Calculated properties

Compound  Symmetry  Case  Functional  Computed widest gap in the density of states around E_F [eV]  Computed E_LUMO − E_HOMO [eV]
BaO16Ta6  Amm2  oxygen-site phosphorus (PO) (site 10 of 10), doped with 3.12% phosphorus  DFT (r2SCAN)  1.341  1.341